First-principles data

Crystal; Space group; Case; Method; Remark; Result
delta-AuSn; -; (101̄0) facet, 15.0-Å-thick slab; GGA-PBEsol; -; DOS within ~0.2 eV of EF 0.424 states/eV per atom
rhombohedral LiMoC₂; R3̄m, rhombohedral; (112̄0) facet, 4.6-Å-thick slab; DFT-LDA; -; DOS within ~0.2 eV of EF 0.495 states/eV per atom
hexagonal ZrN (zirconium nitride); P6₃/mmc, hexagonal; (101̄0) facet, 8.2-Å-thick slab; GGA-PBEsol; doubtful; DOS within ~0.2 eV of EF 0.358 states/eV per atom
B20 manganese monosilicide; -; (0 0 1) facet, 4.5-Å-thick slab; GGA-PBEsol; -; "DOS within ~0.2 eV of EF 0.639 states/eV per atom; spin polarization around the Fermi energy -21.34 %; maximum local spin moment 2.622 Bohr magnetons"
RuCoAl2; P4/mmm; (110) surface, 8.2 Å film; DFT-LDA; -; DOS within ~0.2 eV of EF 0.966 states/eV per atom
tetragonal CuSnO₂; P4mm, tetragonal; ultrathin sheet, 3-layer stack; LDA+U; doubtful; DOS within ~0.2 eV of EF 0.326 states/eV per atom
TaNi₂; -; thin (110)-oriented layer, t ≈ 11 Å, outermost Ni atoms replaced with Al; DFT-LDA; -; DOS within ~0.2 eV of EF 0.771 states/eV per atom
Ta2VC3; Immm; (010) surface, 6.5 Å film; GGA-PBEsol; doubtful; DOS within ~0.2 eV of EF 0.475 states/eV per atom
orthorhombic TiNbSi₄; Amm2, orthorhombic; (0 1 0) facet, 3.5-Å-thick slab; GGA-PBEsol; -; DOS within ~0.2 eV of EF 0.973 states/eV per atom
hexagonal WPb₂; P6₂22, hexagonal; -; optB86b-vdW; -; DOS within ~0.2 eV of EF 0.680 states/eV per atom
C49 titanium disilicide; -; (0 0 1) facet, 3.6-Å-thick slab; rVV10; doubtful; DOS within ~0.2 eV of EF 0.719 states/eV per atom
monoclinic ZrSe₃ (zirconium triselenide); P2₁/m, monoclinic; -; rev-vdW-DF2; -; DOS within ~0.2 eV of EF 0.109 states/eV per atom
2H-TaS2; P63/mmc; sheet, 5 layers; GGA-PBE; -; DOS within ~0.2 eV of EF 0.745 states/eV per atom
CrTe; Fm-3m; (001) surface, 11.4 Å film; BLYP; -; "DOS within ~0.2 eV of EF 0.531 states/eV per atom; spin polarization around the Fermi energy 96.51 %; maximum local spin moment 3.801 Bohr magnetons"
tetragonal ScHfRu₂; P4/mmm, tetragonal; (1 1 0) facet, 6.8-Å-thick slab; GGA-PBEsol; -; DOS within ~0.2 eV of EF 1.038 states/eV per atom
WMoGe2Si2; Cmmm; -; BLYP; -; DOS within ~0.2 eV of EF 0.165 states/eV per atom
YAlGe; Cmcm; (100) surface, 8.1 Å film; DFT-LDA; -; DOS within ~0.2 eV of EF 0.455 states/eV per atom
cubic AuCdSb; F4̄3m, cubic; (1 1 0) facet, 11.8-Å-thick slab; GGA-PBEsol; -; DOS within ~0.2 eV of EF 0.356 states/eV per atom
monoclinic Ni₃Sn₂Sb₂; C2/m, monoclinic; (0 0 1) facet, 10.2-Å-thick slab; GGA-PBEsol; -; DOS within ~0.2 eV of EF 0.480 states/eV per atom
Pt; Fm-3m; (001) surface, 9.8 Å film; GGA-PBEsol; -; DOS within ~0.2 eV of EF 1.770 states/eV per atom
TiNbO4; Imm2; -; DFT-LDA; -; DOS within ~0.2 eV of EF 0.598 states/eV per atom
vacancy-ordered double perovskite cesium hexachlorotungstate(IV); Fm3̄m, cubic; (1 1 1) facet, 18.3-Å-thick slab; GGA-PBEsol; doubtful: the average over energy may be far from the value at the Fermi level itself, and can even change the other way; DOS within ~0.2 eV of EF 1.489 states/eV per atom
pyrite-type gold diantimonide; -; (0 0 1) facet, 13.6-Å-thick slab; revPBE; -; DOS within ~0.2 eV of EF 0.395 states/eV per atom
trigonal NiZnSn₂; P3̄m1, trigonal; (101̄0) facet, 3.6-Å-thick slab; GGA-PBEsol; -; DOS within ~0.2 eV of EF 0.674 states/eV per atom
NiPd; -; (110) film, about 8 Å thick ({100} on the underlying cubic axes), with Co for the outermost Ni; r2SCAN meta-GGA; -; "DOS within ~0.2 eV of EF 1.125 states/eV per atom; spin polarization around the Fermi energy -73.76 %; maximum local spin moment 2.293 Bohr magnetons"
tetragonal SrYCoO₄; I4mm, tetragonal; -; GGA-PBEsol; doubtful; DOS within ~0.2 eV of EF 0.183 states/eV per atom
Li₃InGa; -; thin (112̄0)-oriented layer, t ≈ 9 Å, outermost In atoms replaced with Hg; RPBE; -; DOS within ~0.2 eV of EF 0.373 states/eV per atom
monoclinic Nb₂CN; C2/m, monoclinic; (1 0 0) facet, 20.0-Å-thick slab; RPBE; -; DOS within ~0.2 eV of EF 0.378 states/eV per atom
MoN (molybdenum mononitride); -; thin (112̄0)-oriented layer, t ≈ 9 Å, outermost Mo atoms replaced with Nb; GGA-PBEsol; -; DOS within ~0.2 eV of EF 0.647 states/eV per atom
SnSi3; Pmma; -; GGA-PBE; -; DOS within ~0.2 eV of EF 0.149 states/eV per atom
TiPtSi₂; -; thin (010)-oriented layer, film thickness ~9 Å, plane indexed on the ordered lattice, Ge replacing the outermost Si atoms; GGA-PBEsol; -; DOS within ~0.2 eV of EF 0.622 states/eV per atom
FeB-type titanium monosilicide; -; (0 0 1) facet, 7.4-Å-thick slab; GGA-PBEsol; -; DOS within ~0.2 eV of EF 1.004 states/eV per atom